With harmonic transition-state theory on r²SCAN+rVV10//rev-vdW-DF2, we obtain for the reaction CH3NCH2* → CH2NCH2* + H* on N/Ti-terminated TiN(100) (remark: the same calculation in rev-vdW-DF2 missed its lab check on barriers) a decadic logarithm of the forward rate coefficient in s⁻¹ at 200 °C of 5.3, a decadic logarithm of the forward rate coefficient in s⁻¹ at 300 °C of 6.4, a decadic logarithm of the forward rate coefficient in s⁻¹ at 400 °C of 7.2, a log10 of the reverse rate constant in s⁻¹ at 300 °C, per site at unit coverages of 11.3 and a log10 of the reaction probability per incident gas molecule at 300 °C of -0.7.
With transition-state theory on rev-vdW-DF2//r²SCAN+rVV10, we obtain for the reaction Si-H* + MoO2Cl2 → Si-(MoO2Cl2·H)* on Si(100)-(2×1), with one OH and one H on each dimer, and every OH on the same side of the row (1.18 nm² cell, gas at 10 Pa) (remark: this method missed its lab check on sticking probabilities; with estimated vibrations) a log k (base 10, k in s⁻¹) for the surface reaction from the adsorbed state at 250 °C of 4.5.
Calculations on the isolated neutral N–W diatomic system (zero of energy at infinitely separated atoms, lowest electronic state obtained) with scalar-relativistic LDA (remark: not checked against measurements; lacks spin-orbit coupling, which matters here) yield an interaction potential at an internuclear distance of 0.8 Å of 130.8 eV, an interaction potential at an internuclear distance of 0.9 Å of 71.67 eV, an interaction potential at an internuclear distance of 1 Å of 37.73 eV, an interaction potential at an internuclear distance of 1.1 Å of 17.83 eV, an interaction potential at an internuclear distance of 1.2 Å of 5.937 eV and an interaction potential at an internuclear distance of 1.3 Å of -1.144 eV.
Calculations on cubic Rh (Fm-3m) (pulled along [100] under a steady isostatic pressure of 4 GPa, otherwise free to deform, stress and strain zeroed after pressurization) with RPBE (remark: not checked against measurements; in r2SCAN an instability sets in before the peak) yield an ideal tensile strength (first maximum of the true stress) of 35.4 GPa and an engineering strain corresponding to the ideal tensile strength of 32.5 %.
Calculations on CH3N(CH2)NH2/Ni(111) with RPBE//rev-vdW-DF2 (remark: the same calculation in rev-vdW-DF2 missed its lab check) yield a formation energy relative to CH4(g), NH3(g) and H2(g) of 4.24 eV.
With r2SCAN, we obtain for a Zn atom (bonded to 4 O; 2.80 Å from the defect) at an O vacancy (charge 0; the missing O was bonded to 2 In and 1 Zn; nearest metals In at 2.1 Å, In at 2.2 Å, Zn at 2.5 Å, Zn at 2.8 Å and Zn at 3.6 Å) in underdense amorphous InGaZnO4 of density 4.75 g/cm³ (remark: not checked against measurements; a learned potential made the glass; with the core hole its sign may differ) a ΔEB(Zn 1s, initial state) with respect to the pristine-film Zn average of 0.32 eV and an initial-state zinc 1s core-electron binding energy minus that of the same atom without the defect of -0.33 eV.
With rev-vdW-DF2, we obtain for the cyclo[CH2CH2CH2CH2CH2CH2] surface species on iridium (111) (remark: this method missed its lab check) an adsorption energy E_ads (negative = bound) of -0.71 eV and a formation energy ΔEf with respect to gaseous CH4 and H2 of 3.10 eV.
Calculations on the isolated neutral N–Nb diatomic system (zero of energy at infinitely separated atoms, lowest electronic state obtained) with scalar-relativistic MP2 (remark: not checked against measurements) yield an interaction potential at an internuclear distance of 0.3 Å of 2350.7 eV, an interaction potential at an internuclear distance of 0.35 Å of 1599.1 eV, an interaction potential at an internuclear distance of 0.4 Å of 1123.8 eV, an interaction potential at an internuclear distance of 0.45 Å of 814.3 eV, an interaction potential at an internuclear distance of 0.5 Å of 605.2 eV and an interaction potential at an internuclear distance of 0.6 Å of 347.8 eV.
With B2GP-PLYP-D3(BJ)//ωB97X-D3(BJ), we obtain for the unimolecular gas-phase decomposition of SnCl2(OH)2 to SnCl2(OH) + OH (remark: not checked against measurements) a D_0 of 3.62 eV.
Calculations on the product complex of the gas-phase ligand exchange Cu(hfac)(vtms) + AlH3 → CuH(vtms) + AlH2(hfac) (singlet; hfac: hexafluoroacetylacetonate, vtms: vinyltrimethylsilane, SiC5H12) with PW6B95-D3(BJ)//ωB97X-D3(BJ) (remark: not checked against measurements) yield a ΔH(298 K) relative to separated reactants of -188.0 kJ mol⁻¹.
Calculations on the etch step (*O)2SnF2 + HF(g) + H2O(g) → (*O)SnF3···*OH + H2O(g) (HF adding across the Sn-O back bond, with H2O as the proton's relay; once the site has reacted with 1 HF; Sn in place of the reacting Si atom; the site also has a dative bond to *OH) on α-cristobalite SiO2(101) surface with 4.9 single silanols/nm² (periodic slab with a lateral area of 1.63 nm²) with r²SCAN+rVV10 (remark: this method missed its lab check on barriers; a barrierless path may exist; a higher saddle may lie on the way; the saddle covers only a later part of the step) yield an activation energy barrier with the start of the path taken as zero of 0.38 eV, a saddle-point energy relative to the separated-reactant asymptote of -1.50 eV and an overall activation energy (maximum energy rise from any state to any later state, desorption included) of 0.99 eV.
Calculations on the reaction Ru(CH3)Cp(CO)2* → Ru(CH3)Cp(CO)* + CO* on Ru(0001) with harmonic transition-state theory on RPBE//rev-vdW-DF2 (remark: the saddle has no imaginary mode on a rigid slab; it probably has a faster way to split) yield a decadic logarithm of the forward rate coefficient in s⁻¹ at 200 °C of 13.0, a decadic logarithm of the forward rate coefficient in s⁻¹ at 300 °C of 13.1, a decadic logarithm of the forward rate coefficient in s⁻¹ at 400 °C of 13.1, a log10 of the reverse rate constant in s⁻¹ at 300 °C, per site at unit coverages of 4.9 and a log10 of the reaction probability per incident gas molecule at 300 °C of -2.5.